Calculations on Zr2NiRuSb2 (I-42d) with DFT-r2SCAN (remark: signs depend on the cell's orientation) yield a piezoelectric strain coefficient (d14) of 4.9 pC/N and a piezoelectric strain coefficient (d36) of 5.7 pC/N. With r²SCAN+U+rVV10 and HSE06, we obtain for MoOF3 (Cm) (remark: signs depend on the cell's orientation) a piezoelectric strain coefficient (d31) of -8.2 pC/N, a piezoelectric strain coefficient (d32) of 7.0 pC/N, a piezoelectric strain coefficient (d33) of -10.1 pC/N and a piezoelectric strain coefficient (d35) of 26.4 pC/N. Calculations on Cu3P11 (Cm) with DFT-r2SCAN (remark: signs depend on the cell's orientation) yield a piezoelectric strain coefficient (d31) of -1.3 pC/N, a piezoelectric strain coefficient (d32) of 0.1 pC/N, a piezoelectric strain coefficient (d33) of 2.2 pC/N and a piezoelectric strain coefficient (d35) of -0.6 pC/N. With r²SCAN+rVV10 and r²SCAN, we obtain for Ga4Se3S (P63mc) (remark: signs depend on the cell's orientation) a piezoelectric strain coefficient (d15) of -0.3 pC/N, a piezoelectric strain coefficient (d31) of -0.1 pC/N and a piezoelectric strain coefficient (d33) of 0.3 pC/N. With DFT-r2SCAN, we obtain for GaPO3Se (P1) (remark: signs depend on the cell's orientation) a piezoelectric strain coefficient (d31) of 3.6 pC/N, a piezoelectric strain coefficient (d32) of 1.0 pC/N, a piezoelectric strain coefficient (d33) of -5.2 pC/N, a piezoelectric strain coefficient (d34) of -3.8 pC/N, a piezoelectric strain coefficient (d35) of 7.2 pC/N and a piezoelectric strain coefficient (d36) of -6.1 pC/N. With DFT-r2SCAN, we obtain for CaAsP (C2) (remark: signs depend on the cell's orientation) a piezoelectric strain coefficient (d34) of -1.1 pC/N and a piezoelectric strain coefficient (d36) of -4.8 pC/N. With DFT-r2SCAN, we obtain for CaZnO2 (Pna21) (remark: signs depend on the cell's orientation) a piezoelectric strain coefficient (d15) of -8.0 pC/N, a piezoelectric strain coefficient (d24) of -6.6 pC/N, a piezoelectric strain coefficient (d31) of -34.8 pC/N, a piezoelectric strain coefficient (d32) of -144 pC/N and a piezoelectric strain coefficient (d33) of 248 pC/N. With r²SCAN+U and HSE06, we obtain for MgMo2O2(PO4)2 (P1) (remark: signs depend on the cell's orientation) a piezoelectric strain coefficient (d31) of -1.4 pC/N, a piezoelectric strain coefficient (d32) of -1.7 pC/N, a piezoelectric strain coefficient (d33) of 3.6 pC/N, a piezoelectric strain coefficient (d34) of -3.8 pC/N, a piezoelectric strain coefficient (d35) of 4.2 pC/N and a piezoelectric strain coefficient (d36) of -4.7 pC/N. With r²SCAN+rVV10 and r²SCAN, we obtain for AgMg2GaTe4 (I-42m) (remark: signs depend on the cell's orientation) a piezoelectric strain coefficient (d14) of -5.4 pC/N and a piezoelectric strain coefficient (d36) of -2.7 pC/N. With DFT-r2SCAN, we obtain for Y3NbO7 (C2221) (remark: signs depend on the cell's orientation) a piezoelectric strain coefficient (d14) of -1.0 pC/N, a piezoelectric strain coefficient (d25) of 0.7 pC/N and a piezoelectric strain coefficient (d36) of -9.1 pC/N. Calculations on Pb2B2O5 (P1) with DFT-r2SCAN (remark: signs depend on the cell's orientation) yield a piezoelectric strain coefficient (d11) of -3.3 pC/N, a piezoelectric strain coefficient (d12) of 0.1 pC/N, a piezoelectric strain coefficient (d13) of 0.9 pC/N, a piezoelectric strain coefficient (d14) of 8.9 pC/N, a piezoelectric strain coefficient (d15) of -2.2 pC/N and a piezoelectric strain coefficient (d16) of -13.7 pC/N. Calculations on Be3Mn4Si3O12Se (P-43n) with r²SCAN+U and HSE06 (remark: signs depend on the cell's orientation) yield a piezoelectric strain coefficient (d14) of 3.5 pC/N. Calculations on Ca11Al14O32 (C2) with DFT-r2SCAN (remark: signs depend on the cell's orientation) yield a piezoelectric strain coefficient (d34) of -3.9 pC/N and a piezoelectric strain coefficient (d36) of -0.1 pC/N. With DFT-r2SCAN, we obtain for Cu2ZnGeTe2S2 (C2) (remark: signs depend on the cell's orientation) a piezoelectric strain coefficient (d14) of -1.9 pC/N, a piezoelectric strain coefficient (d16) of 1.5 pC/N, a piezoelectric strain coefficient (d21) of 0.2 pC/N, a piezoelectric strain coefficient (d22) of 0.1 pC/N, a piezoelectric strain coefficient (d23) of 0.1 pC/N and a piezoelectric strain coefficient (d25) of -3.6 pC/N. Calculations on C2H14Mn2N2O10P2 (P1) with r²SCAN+U+rVV10 and HSE06 (remark: signs depend on the cell's orientation) yield a piezoelectric strain coefficient (d11) of -1.1 pC/N, a piezoelectric strain coefficient (d12) of -4.3 pC/N, a piezoelectric strain coefficient (d13) of -0.5 pC/N, a piezoelectric strain coefficient (d14) of 9.2 pC/N, a piezoelectric strain coefficient (d15) of -1.4 pC/N and a piezoelectric strain coefficient (d16) of -13.5 pC/N. With DFT-r2SCAN, we obtain for Mg2ZnSeS2 (Cmc21) (remark: signs depend on the cell's orientation) a piezoelectric strain coefficient (d15) of -9.0 pC/N, a piezoelectric strain coefficient (d24) of -7.7 pC/N, a piezoelectric strain coefficient (d31) of -3.0 pC/N, a piezoelectric strain coefficient (d32) of -3.1 pC/N and a piezoelectric strain coefficient (d33) of 6.1 pC/N.